DFT results

TaTi₃C₄ (Pm3̄m)
functional: GGA-PBEsol
heat of formation: -0.96 eV atom⁻¹